Simulation summary

| Crystal | Space group | System | Method | Result |
|---|---|---|---|---|
| Ga1 Mn3 Ti2 | P6₃/mmc | double counting: fixed, bands: r2scan, kelvin: 600 | r2SCAN+DMFT at 600 K with a fixed double counting | relative DMFT spectral weight of the magnetic ions at the poorer gap edge (taken as 0 for no gap or a gap set by a wide band) 0.00 % |
| ThMn2GeSi | I4mm | - | r²SCAN | ΔE_f -0.6 eV per atom |
| N5 W3 | Cm | - | r²SCAN | volume per atom 11 Å³ per atom |
| Be5 P3 | I4̄m2 | - | r2SCAN+rVV10 | ρ 2.27 g/cm3; energy relative to competing phases 184 meV per atom; cohesive energy 3.89 eV per atom; density of states at the Fermi energy 0.27 per eV per atom |
| B1 F4 O44 P1 Pt12 S10 | P2 | - | HSE | theoretical electronic band gap 1.5 eV |
| B3 Fe5 Mn1 | P4/mbm | - | r²SCAN | ΔE_f -0.2 eV per atom |
| Ag2 O6 Sb1 Ta1 | R3̄ | (112̄3) facet | r²SCAN | surface formation energy 1.1 J/m^2 |
| CsTlGe2Te3 | P213 | - | HSE | theoretical electronic band gap 1.7 eV |